Calculations on the (100) surface of perovskite BaZrS3 (Pnma) (14.2 Å film) with GGA-PBEsol yield a specific surface energy of 0.6 J/m2. Calculations on rock-salt aluminum nitride(001) (18.2 Å thick) with MEAM (force field) yield a specific surface energy of 1.6 J/m2.